Simulation summary

At the r²SCAN+rVV10 level, single Sc atom on freestanding 1T-HfS2 monolayer with one S vacancy in the top S layer (at the transition state for passing through) (remark: the spin state depends on the k-mesh) shows a μ_Sc (Hirshfeld) of 0.03 μ_B and a M_tot of 1 μ_B.